First-principles data

Crystal  Space group  System  expt.  Method  Remark  Result
clean (10-10) surface of AlN  -  O atom (in C3H7O; bonded to C, and to Al of the surface) of reacted iPrOH (split into C3H7O (on Al) and H (on N)), adsorbate coverage of 1.08 per nm²  -  HSE06 ΔSCF on r2SCAN+rVV10 geometries  not checked against measurements; other products may be lower  core-level O 1s binding-energy shift (relative to O bonded to H and C in gaseous iPrOH) -3.16 eV
unsupported 8-cation-layer HfO$_2$ (100) slab cleaved from the tetragonal P42/nmc phase  -  top and bottom surfaces each with 3 HF added per 37 Å², Miller indices of the 3.6 × 3.6 × 5.2 Å cell  -  LDA on r2SCAN+rVV10 geometries  not checked against measurements; it may have no barrier to the lower form; rough, as the bare film leaves this phase; only metastable  reaction energy per HF taken up by the bare film (negative if exothermic) -1.907 eV
Si-doped m-Hf$_{0.5}$Zr$_{0.5}$O$_2$ (space group P21/c), 6.25 cat.% Si, with uncompensated O vacancies at 3.12% of O sites  -  zero external stress, random alloy modelled by one Hf$_{15}$Zr$_{15}$Si$_2$O$_{62}$ SQS  -  HSE  not checked against measurements  calculated E$_g$ (counting any defect levels) 2.15 eV
amorphous oxide of Ga and Zn in the atomic ratio 2:1  -  Zn atom (neighbours O at 1.92, 1.96, 1.97 and 1.98 Å; nearest metal Ga at 2.87 Å; 4.61 Å from the defect) at an O vacancy (charge +1; the missing O was bonded to 3 Ga; nearest metals Ga at 1.6 Å, Ga at 1.9 Å, Ga at 2.1 Å, Zn at 3.2 Å and Ga at 3.2 Å)  -  r²SCAN  a learned potential made the glass; this form is never the stable one in HSE06  s-orbital spin population in the atom's PAW sphere 0.002 electrons; p-orbital spin population in the atom's PAW sphere 0.004 electrons; d contribution to the atomic spin moment inside the PAW sphere 0.005 electrons
gas-phase ion-pair process e⁻ + Ta(SH)$_2$ → Ta(SH)⁺ + SH⁻ + e⁻  -  -  -  PBE0-D3(BJ)//ωB97X-D3(BJ)  not checked against measurements; a ground state's spin is unsure  thermodynamic threshold energy at 0 K 8.83 eV
wurtzite GaN with Nd on 4.17% of the cation sites  -  stress-free, one quasi-random Ga46Nd2N48 cell, single domain  -  GGA-PBEsol  the same calculation in r2SCAN+rVV10 missed its lab check  d33 piezoelectric coefficient 3.4 pm/V; d31 piezoelectric coefficient -1.7 pm/V; d15 piezoelectric coefficient -3.9 pm/V; d$_{33}$,f of a substrate-clamped film along the c axis 2.37 pm/V
gas-phase reaction BeF2 → BeF + F  -  -  -  a collision-limit estimate on r2SCAN-D4//PBE0-D3(BJ)  not checked against measurements  log10 of the upper-bound first-order rate constant (s⁻¹) in the high-pressure limit at 200 °C -57.3; log10 of the upper-bound first-order rate constant (s⁻¹) in the high-pressure limit at 300 °C -44.4; log10 of the upper-bound first-order rate constant (s⁻¹) in the high-pressure limit at 400 °C -35.2
polar orthorhombic (Pca21) Hf0.5Zr0.5O2 with Se on 3.12% of the anion sites  -  zero external stress, random alloy modelled by one Hf$_{16}$Zr$_{16}$O$_{62}$Se$_2$ SQS  -  r²SCAN  not checked against measurements  lattice constant a 5.303 Å; b 5.100 Å; lattice parameter c 5.104 Å
the reaction Rh(CH3)(CO)2* + H* → Rh(CO)2* + CH4* on Rh(111)  -  -  -  harmonic transition-state theory on optB88-vdW//rev-vdW-DF2  the same calculation in rev-vdW-DF2 missed its lab check on barriers  200 °C forward rate constant per site at unit coverages, log10(k/s⁻¹) 4.6; 300 °C forward rate constant per site at unit coverages, log10(k/s⁻¹) 6.3; 400 °C forward rate constant per site at unit coverages, log10(k/s⁻¹) 7.6; log10 k$_b$ (s⁻¹ per site, unit coverages) at 300 °C 3.3
Ni$_2$Si  No. 62  (102)-oriented surface, outer planes as cut: Si/Si/Si/Si at depths of 0.0/0.1/0.2/0.3 Å, axes: 5.0 × 3.7 × 7.0 Å  Ni2Si (Pnma): work function = 4.94 eV  optB88-vdW//rev-vdW-DF2  not checked against measurements  electron work function 4.91 eV
Sc substituting for Al paired with O substituting for N at the 180° domain wall on (21-30) in wurtzite AlN  -  IDB*, kink density 1 per 2.5 cells, wall displacement via kink migration, defect charge state q = +1, located at (0.333, 0.667, 0) and (0.333, 0.667, 0.5) in the non-polar reference (parent) cell, wall coverage one per 82 Å²  -  PBEsol on r2SCAN+rVV10 geometries  not checked against measurements; uncorrected for its images' field, which can attract the wall  energy barrier for the domain wall to step through the defect in the easier direction 0.548 eV; activation energy of the single wall step that crosses the defect, taken in the harder direction 0.684 eV; E$_a$ for domain-wall motion past the defect (overall, easy direction) 1.126 eV; maximum cumulative energy rise as the domain wall passes the defect, harder direction 1.418 eV
amorphous multicomponent oxide with In, Ga and Zn cations in a mole ratio of 3:2:1  -  nearest metal to an H on metal at an O vacancy holding one H (charge +1)  -  r2SCAN ΔSCF  not checked against measurements; a learned potential made the glass; some sites include a lasting rearrangement of the glass  dispersion (1 s.d.) of indium 3d core-level shifts among the 5 such sites occupied by indium 0.35 eV
adlayer of NH on Si-terminated PtSi(011) (axes b < a < c)  -  lateral cell area: 1.58 nm²  -  RPBE//rev-vdW-DF2  not checked against measurements; the surface itself rearranges; lies above a mixture of thinner and denser layers in rev-vdW-DF2; may be far too high, as forms that rebuild the surface were set aside  mean formation energy per adsorbate at 2.5 per nm², against NH$_3$(g) and H$_2$(g) 0.72 eV
Si(CH3)3(N(C(CH3)(NCH(CH3)2))(CH(CH3)2)) adsorbed on Co(0001)  -  -  -  detailed balance with unit sticking on optB88-vdW//rev-vdW-DF2  the same calculation in rev-vdW-DF2 missed its lab check on binding energies  log10 k$_{des}$ (s⁻¹) at 200 °C 5.8; log10 k$_{des}$ (s⁻¹) at 300 °C 8.0; log10 k$_{des}$ (s⁻¹) at 400 °C 9.4
SiOCH, modeled as methylated amorphous SiO$_2$ with 2.8 Si-CH$_3$ and 1.4 OH per nm²  -  reaction O-H* + Ru(cymene)(chd) → O-Ru(cymene)(chd·H)* (Ru(cymene)(chd) = (1,3-cyclohexadiene)(p-cymene)ruthenium) at a full inhibitor layer of (dimethylamino)trimethylsilane (bound by SiMe3(NMe2) + H* → SiC3H9* + C2H7N; 0.7 per nm²), slab cell with a surface area of 1.45 nm²  -  rev-vdW-DF2//r2SCAN+rVV10  not checked against measurements; from a constrained structure, not a true saddle; one patch of a glass that a learned potential made; the slab may have a lower form  transition-state energy relative to the separated reactants 0.95 eV; activation barrier relative to the adsorbed state 1.69 eV; transition-state energy difference between the inhibited and uninhibited surfaces (inhibited − uninhibited, each at its best site) 0.83 eV
gas-phase ligand exchange Ni(acac)2 + AlCl3 → Ni(acac)Cl + Al(acac)Cl2  -  acac: acetylacetonate  -  PBE0-D3(BJ)//ωB97X-D3(BJ)  not checked against measurements; a ground state's spin is unsure  enthalpy of reaction at 298 K -108.9 kJ mol⁻¹
gas-phase electron-impact dissociative ionization e + PFCl$_2$ → PCl$_2$⁺ + F + 2e  -  -  -  B2GP-PLYP-D3(BJ)//ωB97X-D3(BJ)  not checked against measurements  thermodynamic threshold energy at 0 K 13.51 eV
C$_6$H$_6$ adlayer on the Si-terminated Mo$_3$Si(110) surface  -  lateral cell area: 1.35 nm²  -  RPBE//rev-vdW-DF2  not checked against measurements  average adsorption energy per adsorbate at a coverage of 0.7 nm⁻² (negative if bound) 0.25 eV; average adsorption energy per adsorbate at a coverage of 1.5 nm⁻² (negative if bound) 0.25 eV; average adsorption energy per adsorbate at a coverage of 2.2 nm⁻² (negative if bound) 0.29 eV; average adsorption energy per adsorbate at a coverage of 3.0 nm⁻² (negative if bound) 0.29 eV
alpha-Al$_2$O$_3$  No. 167  O–O defect pair (O$_{i}$–O$_{i}$), charge +1, spin 1/2, about C1 symmetry, nucleus: Al with 6 O at 1.77 to 2.16 Å, 2.85 Å from the atom with the most spin  -  r2SCAN on HSE06 geometries  -  e²qQ/h of ²⁷Al -10.1 MHz; N↑ − N↓ in the atom's Voronoi cell 0.002 electrons
interstitial H near the interface of amorphous SiO2 on amorphous InGaZnO4  -  3.5 Å into the amorphous InGaZnO4 from interface 1, bonded to 1 O at charge +1, bonded to 1 Ga at charge -1, Fermi level at the VBM of amorphous InGaZnO4, against H2 molecules  -  HSE  one site in one model; its depth differs with its charge; not checked against measurements  ΔE$_f$, charge state -1 4.01 eV
low-density a-InGaZnO$_4$ (ρ = 5.53 g/cm³)  -  Ga atom (neighbours O at 1.81, 1.82 and 1.85 Å; nearest metal Zn at 3.15 Å; 1.86 Å from the defect) with the most spin in its sphere at an O vacancy (charge +1; the missing O was bonded to 1 In, 1 Ga and 1 Zn; nearest metals Ga at 1.9 Å, In at 2.1 Å, Zn at 2.7 Å, Zn at 2.8 Å and Zn at 3.4 Å)  -  r²SCAN  not checked against measurements; a learned potential made the glass; it may ionize in a larger cell; this method's Ga and In couplings were 30 to 70% too small in two measured radicals; the isotropic part lacks core polarization; this form is never the stable one in HSE06  ⁶⁹Ga isotropic HFC constant 1020 MHz; smallest-magnitude principal value of the ⁶⁹Ga hyperfine tensor 974 MHz; intermediate-magnitude principal value of the ⁶⁹Ga hyperfine tensor 977 MHz; gallium-69 principal hyperfine parameter A of largest magnitude 1110 MHz
bare (100) face of TiN vs. amorphous SiO$_2$ with 4.1 OH per nm²  -  initial uptake of HfCl4 after the inhibitor butylphosphonic acid (100 Pa; a full layer wherever it stays), precursor supplied at 10 Pa  -  transition-state theory on rev-vdW-DF2//r2SCAN+rVV10 (no better than guessing on published processes)  this method missed its lab check on sticking probabilities; first steps on ideal surfaces, not a film's selectivity; one patch of a glass that a learned potential made; the slab has a lower form; this approach missed its lab check on selectivity; uptake on SiO2 may be too high; uptake on TiN(100) may be too low  base-10 logarithm of the TiN(100)-to-SiO$_2$ uptake rate ratio at 150 °C -63.6; base-10 logarithm of the TiN(100)-to-SiO$_2$ uptake rate ratio at 250 °C -52.4; base-10 logarithm of the TiN(100)-to-SiO$_2$ uptake rate ratio at 350 °C -44.7
Cl-covered Si(001)-2×1  -  reaction SiCl2(g) + Cl* → SiCl3* (insertion in a surface bond) at a surface Ge atom next to Si, 2.36 nm² cell  -  RPBE//r2SCAN+rVV10  not checked against measurements  adsorption energy of the reactant before it reacts (negative values mean binding) 0.15 eV; overall reaction energy, from the separated reactants to the product -0.64 eV
argutite (GeO$_2$)  -  Co on the Ge site (Co$_{Ge}$), global-minimum configuration found for each charge state  -  HSE  not checked against measurements  formation enthalpy change ΔH$_f$ of the defect (q = -1, E$_F$ = E$_{VBM}$) at -1.5% hydrostatic volumetric strain -6 meV; formation enthalpy change ΔH$_f$ of the defect (q = -1, E$_F$ = E$_{VBM}$) at +1.5% hydrostatic volumetric strain 2 meV; change in defect formation energy at -2% biaxial strain in the (001) plane for charge state -1, with the Fermi level at the VBM -12 meV; change in defect formation energy at +2% biaxial strain in the (001) plane for charge state -1, with the Fermi level at the VBM 19 meV; change in defect formation energy at -1% strain under uniaxial stress along [100], charge state -1, Fermi level at the VBM 4 meV; change in defect formation energy at +1% strain under uniaxial stress along [100], charge state -1, Fermi level at the VBM 8 meV